Simulation summary

Task: estimate the a hydrogen-like model (on r²SCAN+rVV10's band mass) result for fluorine incorporated on the oxygen sublattice in matlockite-type BiOCl (remark: a hydrogen-like estimate).
Answer: dopant donor level below the CBM (HSE06) 0.00 eV and HSE06 depth of the defect's deepest level from the nearer band edge 0.00 eV

Task: estimate the the study of a defect in HSE06 (with r²SCAN's lattice and size correction) result for magnesium incorporated on the lithium sublattice in lithium zirconium oxide Li₄ZrO₄ [Cmcm].
Answer: dopant donor level below the CBM (HSE06) 0.61 eV, acceptor transition level of the defect above the valence band maximum (HSE06) 5.89 eV and HSE06 depth of the defect's deepest level from the nearer band edge 0.61 eV

Q: What does the study of a defect in HSE06 (with r²SCAN's lattice and size correction) give for fluorine incorporated on the oxygen sublattice in NaLi₂BO₃ [P2₁/m]?
A: The dopant donor level below the CBM (HSE06) is 1.92 eV, the acceptor transition level of the defect above the valence band maximum (HSE06) is 4.67 eV and the HSE06 depth of the defect's deepest level from the nearer band edge is 1.92 eV.

Q: What does the study of a defect in HSE06 (with r²SCAN's lattice and size correction) give for fluorine incorporated on the oxygen sublattice in tantalum niobium oxide TaNbO₅ [C2]?
A: The dopant donor level below the CBM (HSE06) is 0.74 eV and the HSE06 depth of the defect's deepest level from the nearer band edge is 0.74 eV.

Task: estimate the the study of a defect in HSE06 (on r²SCAN's structures) result for zirconium incorporated on the yttrium sublattice in Y₂(AsO₄)(PO₄) [I4̄m2].
Answer: dopant donor level below the CBM (HSE06) 2.10 eV, acceptor transition level of the defect above the valence band maximum (HSE06) 4.43 eV and HSE06 depth of the defect's deepest level from the nearer band edge 2.10 eV

Q: What does the study of a defect in HSE06 (on r²SCAN's structures) give for fluorine incorporated on the oxygen sublattice in In₂VO₄(PO₄) [Amm2]?
A: The dopant donor level below the CBM (HSE06) is 1.75 eV, the acceptor transition level of the defect above the valence band maximum (HSE06) is 4.61 eV and the HSE06 depth of the defect's deepest level from the nearer band edge is 1.75 eV.

Task: estimate the the study of a defect in HSE06 (on r²SCAN's structures) result for F on O's site in Na2MgSnSi4O12 [C2].
Answer: dopant donor level below the CBM (HSE06) 1.44 eV, acceptor transition level of the defect above the valence band maximum (HSE06) 4.24 eV and HSE06 depth of the defect's deepest level from the nearer band edge 1.44 eV

Task: estimate the the study of a defect in HSE06 (on r²SCAN's structures) result for fluorine incorporated on the oxygen sublattice in farringtonite Mg₃(PO₄)₂ [P2₁/c].
Answer: dopant donor level below the CBM (HSE06) 2.19 eV, acceptor transition level of the defect above the valence band maximum (HSE06) 4.94 eV and HSE06 depth of the defect's deepest level from the nearer band edge 2.19 eV